{"compound": "wurtzite GaN", "system": "W_Ga center, charge +1, spin 1, about C3v symmetry, nucleus: N with 4 Ga at 1.93 to 1.96 Å, 4.48 Å from the atom with the most spin, mean of 6 alike", "method": "HSE06", "isotropic part of the nitrogen-14 hyperfine tensor [MHz]": 0.63, "¹⁴N anisotropic hyperfine constant b (A∥ = a + 2b) [MHz]": 0.11, "CQ(¹⁴N) [MHz]": 0.08, "local spin population from Voronoi analysis [electrons]": 0.003, "l = 1 component of the spin population in the atom's PAW sphere [electrons]": 0.002}
{"compound": "wurtzite AlN", "space_group": "#186", "system": "Ge_Al–Ti_Al, charge -1, spin 1/2, about Cs symmetry, nucleus: N with 3 Al at 1.80 to 2.00 Å and 1 Ti at 1.88 Å, 1.88 Å from the atom with the most spin", "method": "PBEsol on HSE06 geometries", "isotropic part of the nitrogen-14 hyperfine tensor [MHz]": -3.00, "¹⁴N anisotropic hyperfine constant b (A∥ = a + 2b) [MHz]": -0.40, "CQ(¹⁴N) [MHz]": 0.88, "local spin population from Voronoi analysis [electrons]": -0.004}